First-principles data

compound  case  theory  remark  ΔVL on adsorption with respect to the adsorbate-free substrate [eV]
HfO2(-111) (monoclinic, hydroxylated, 2.3 terminal OH nm⁻² + 2.3 bridging OH nm⁻²)  intact adsorbed H2S, surface concentration Γ = 0.76 nm⁻²  r²SCAN on r²SCAN+rVV10 geometries  -  -0.06
clean α-Al2O3(0001) slab  intact adsorbed thiophene, surface concentration Γ = 0.73 nm⁻²  r²SCAN on r²SCAN+rVV10 geometries  -  -0.43
α-cristobalite SiO2 (101) with silanol number αOH = 4.9 nm⁻² (single silanols)  adsorbed product of the step O-Sn(NMe2)3* + H → O-Sn(NMe2)2* + HNMe2 (earlier: Sn(NMe2)4 binds at O-H and loses NMe2 as HNMe2), surface concentration Γ = 0.61 nm⁻²  r²SCAN on r²SCAN+rVV10 geometries  the product may have lower forms  -0.91
2×1-reconstructed Si(100) slab with both atoms of every dimer singly H-terminated  reacted acetylacetone (enol) (turned into C5H9O2 (with H from the slab, on Si)), surface concentration Γ = 0.85 nm⁻²  r²SCAN on r²SCAN+rVV10 geometries  other products may be lower  0.08
hydroxylated bixbyite In2O3(111), with 3.4 bridging OH per nm²  adsorbed product of the step OH* + aniline → NHPh* + H2O, coverage 0.56 per nm²  r²SCAN on r²SCAN+rVV10 geometries  the product may have lower forms  0.17
F/AlN(0001) at θ = 0.75 F per surface Al  reacted HCl (split into Cl (on Al) and H (on F)), surface concentration Γ = 1.00 nm⁻²  r²SCAN on r²SCAN+rVV10 geometries  the slab has an unscreened polarization field; other products may be lower  0.71